First-principles data

r²SCAN predicts that Ti5ZnSn3 [P63/mcm] has an electrons per atom (filled shells, Ti 3d) of 3.0, a band centre from the Fermi level (filled shells, Ti 3d) of -1.41 eV, an electrons per atom (filled shells, Zn 3d) of 9.9, a band centre from the Fermi level (filled shells, Zn 3d) of -7.40 eV, an electrons per atom (filled shells, Sn 5s) of 1.4 and a band centre from the Fermi level (filled shells, Sn 5s) of -7.95 eV.
r2SCAN+rVV10 gives C9H15N3O6S [P-1, #2] an electrons per atom (filled shells, N 2p) of 3.9, a band centre from the valence band top (filled shells, N 2p) of -7.37 eV, an electrons per atom (filled shells, S 3p) of 3.9 and a band centre from the valence band top (filled shells, S 3p) of -3.20 eV.
r²SCAN predicts that Cu2Au2Sb [P4/mbm, #127] has an electrons per atom (filled shells, Sb 5p) of 3.5 and a band centre from the Fermi level (filled shells, Sb 5p) of -4.15 eV.
r2SCAN+U gives KFe(SeO4)2 [C2/m, #12] an electrons per atom (filled shells, K 3p) of 6.0, a band centre from the valence band top (filled shells, K 3p) of -10.48 eV, an electrons per atom (filled shells, Fe 3d) of 5.6, a band centre from the valence band top (filled shells, Fe 3d) of -5.60 eV, an electrons per atom (filled shells, Se 4p) of 1.4 and a band centre from the valence band top (filled shells, Se 4p) of -5.29 eV.
r²SCAN predicts that Y2Ir5InB2 [P4/mbm] has an electrons per atom (filled shells, Y 4d) of 2.1, a band centre from the Fermi level (filled shells, Y 4d) of -3.40 eV, an electrons per atom (filled shells, Ir 5d) of 7.9, a band centre from the Fermi level (filled shells, Ir 5d) of -3.22 eV, an electrons per atom (filled shells, In 5s) of 1.0 and a band centre from the Fermi level (filled shells, In 5s) of -6.95 eV.
r2SCAN+rVV10 gives C10H7Br3N2O [P-1] an electrons per atom (filled shells, C 2p) of 2.7, a band centre from the valence band top (filled shells, C 2p) of -5.09 eV, an electrons per atom (filled shells, H 1s) of 0.7, a band centre from the valence band top (filled shells, H 1s) of -5.80 eV, an electrons per atom (filled shells, O 2p) of 4.5 and a band centre from the valence band top (filled shells, O 2p) of -2.63 eV.
r2SCAN+rVV10 gives SnS [P-1, #2] an electrons per atom (filled shells, Sn 5s) of 1.8, a band centre from the valence band top (filled shells, Sn 5s) of -5.67 eV, an electrons per atom (filled shells, Sn 5p) of 1.8, an electrons per atom (filled shells, S 3p) of 4.6 and a band centre from the valence band top (filled shells, S 3p) of -3.13 eV.
r²SCAN gives MgZn3 [R-3m] an electrons per atom (filled shells, Zn 3d) of 10 and a band centre from the Fermi level (filled shells, Zn 3d) of -8.07 eV.